First-principles data

Calculations on rubidium copper trifluoride(100) surface [I4/mcm] (11.8 Å film) with r2SCAN+SOC yield a work function Φ of 6.04 eV.

With r²SCAN, we obtain for Co2 Ni2 Pt1(110) surface [I4/mmm] (5.5 Å film) a work function Φ of 4.92 eV.

With PBEsol+SOC, we obtain for Cu2 Ni1 Pd1(11-20) surface [R-3m] (3.9 Å film) a work function Φ of 4.68 eV.

With r2SCAN+SOC, we obtain for La2 Pd1 Rh2(100) surface [Immm] (4.6 Å film) a work function Φ of 2.97 eV.

With GGA-PBEsol, we obtain for a P-on-Se substitution (P_Se) (site 1 of 4) in a sheet of Hf1 S2 Se2 Zr1 (1 in 12) (remark: doubtful) a work function Φ of 5.98 eV.

With r²SCAN, we obtain for the (110) surface of IrNi3B2 [C2/m] (10.1 Å film) a work function Φ of 5.09 eV.

Calculations on a thin (100)-oriented layer of Cu1 Hf1 Si2 (about 7 Å thick, with Ag for the outermost Cu) with DFT-LDA yield a work function Φ of 4.49 eV.

Calculations on the (101) surface of MoNi4 [I4/m] (8.9 Å film) with HSE yield a work function Φ of 4.70 eV.

With GGA-PBEsol, we obtain for C4 Sc2 Ta3(001) surface [C2/m] (6.9 Å film) a work function Φ of 2.61 eV.

With r²SCAN, we obtain for the (10-10) surface of Ca3MnGa3Ge2 [P-62m] (12.0 Å film) a work function Φ of 2.89 eV.

With r²SCAN, we obtain for N4 Ti1 V1 Zr2(11-20) surface [R3m] (7.7 Å film) a work function Φ of 3.01 eV.

With BEEF-vdW, we obtain for Al3 Cu1 Ru2(010) surface [Cmmm] (18.7 Å film) a work function Φ of 4.92 eV.

Calculations on Rh5 V1(010) surface [Cmmm] (11.2 Å film) with r2SCAN+SOC yield a work function Φ of 4.66 eV.

Calculations on the (001) surface of GdPd2Si [Pnma] (8.3 Å film) with r²SCAN yield a work function Φ of 3.57 eV.

Calculations on Au2 Ga1 Zr1(110) surface [Fm-3m] (7.0 Å film) with r²SCAN yield a work function Φ of 4.41 eV.

Calculations on a sheet of InSb2Se with r²SCAN (remark: doubtful) yield a work function Φ of 5.47 eV.

Calculations on Ga3 V5(100) surface [I-4m2] (5.5 Å film) with GGA-PBEsol yield a work function Φ of 4.61 eV.

Calculations on a (101) film of Hf3Ru2Pd (about 12 Å thick ({310} on the underlying cubic axes)) with r²SCAN yield a work function Φ of 3.69 eV.

Calculations on K1 Se2 V1(11-20) surface [P6_3/mmc] (3.5 Å film) with optPBE-vdW (remark: doubtful: the cells may differ in a second way, such as a distortion that only some of them made, so their differences needn't come from the stated change) yield a work function Φ of 3.63 eV.

Calculations on a thin (100)-oriented layer of Co2 Ni1 Ta1 (about 9 Å thick, with Cu for the outermost Co) with HSE (remark: doubtful) yield a work function Φ of 4.46 eV.

With DFT-LDA, we obtain for pyrite-type iron ditelluride(001) surface (15.4 Å film) (remark: doubtful) a work function Φ of 4.81 eV.

With r²SCAN, we obtain for a (110) film of Ta3MnRu2 (about 9 Å thick, with Ti for the outermost Mn) a work function Φ of 4.46 eV.

Calculations on a thin (100)-oriented layer of Mo1 Ta3 (about 9 Å thick ({110} on the underlying cubic axes), with Cr for the outermost Mo) with HISS yield a work function Φ of 4.82 eV.

With r²SCAN, we obtain for the (101) surface of MnRh5In4 [P4/mmm] (12.4 Å film) a work function Φ of 3.85 eV.

Calculations on Ag2 Ba1 Pd1(11-20) surface [R-3m] (4.6 Å film) with DFT-LDA yield a work function Φ of 2.47 eV.

With GGA-PBEsol, we obtain for a thin (110)-oriented layer of Cu1 Sr2 (about 8 Å thick) a work function Φ of 2.61 eV.

Calculations on As2 Cu1 Y2(11-20) surface [P6_3/mmc] (6.1 Å film) with GGA-PBEsol yield a work function Φ of 3.58 eV.

Calculations on the (001) surface of FeCoNi [Pnma] (3.7 Å film) with HISS (remark: doubtful) yield a work function Φ of 3.55 eV.

With r2SCAN+D3(BJ)-ATM, we obtain for CsCl-type CaPd(110) surface (12.3 Å film) a work function Φ of 3.10 eV.

With GGA-PBEsol, we obtain for Fe2 Pt3(010) surface [Fdd2] (9.7 Å film) (remark: doubtful: the cells may differ in a second way, such as a distortion that only some of them made, so their differences needn't come from the stated change) a work function Φ of 4.70 eV.

With SG4, we obtain for ordered Hf0.8Zr0.2C(110) surface [I4/m] (20.7 Å film) a work function Φ of 3.63 eV.

Calculations on the (001) surface of FeZn2 [Cmcm] (4.2 Å film) with HSE yield a work function Φ of 4.37 eV.